Q: What does hybrid DFT (HSE06) give for the complex formed by a Si substitutional on Hf and a Zr substitutional on Hf (Si_{Hf}–Zr_{Hf}) in m-hafnium dioxide (charge +1, spin 1/2, about C1 symmetry, nucleus: O with 3 Hf at 2.04 to 2.14 Å, 2.7 Å from the atom with the most spin)?
A: The N_p↑ − N_p↓ in the atom's PAW sphere is 0.026 electrons.

Task: estimate the hybrid DFT (HSE06) result for the complex formed by a Ge substitutional on Al and a Hf substitutional on Al (Ge_{Al}–Hf_{Al}) in wurtzite aluminium nitride (charge -1, spin 1/2, about Cs symmetry, nucleus: N with 3 Al at 1.88 to 1.90 Å and 1 Ge at 2.00 Å, 4.11 Å from the atom with the most spin, mean of 2 alike).
Answer: N_p↑ − N_p↓ in the atom's PAW sphere 0.017 electrons

Q: What does hybrid DFT (HSE06) give for the complex formed by a C substitutional on Al and a F substitutional on O (C_{Al}–F_{O}) in corundum (aluminium oxide) (charge +1, spin 1/2, about C1 symmetry, nucleus: O with 1 C at 1.40 Å and 3 Al at 1.98 to 2.19 Å, 1.4 Å from the atom with the most spin)?
A: The N_p↑ − N_p↓ in the atom's PAW sphere is 0.039 electrons.